[r2SCAN+U] Ba3U2VO9 [P-3m1, no. 164]: shortest U–O distance = 2.11 Å, shortest V–O distance = 2.13 Å, shortest Ba–O distance = 2.94 Å
[DFT-r2SCAN] La4InSi [P2_1/m, no. 11]: shortest La–Si distance = 2.99 Å, shortest La–In distance = 3.34 Å